DFT results

Crystal & Space group & System & Theory & d_min(Y–Se), q = +1 [Å] & Displacement of Y from the lattice site in charge state +1 [Å] \\
\hline
MgZnSe2 & P-4m2 & Y on Mg's site, an ordered alloy & HSE06 hybrid DFT & 2.70 & 0.02 \\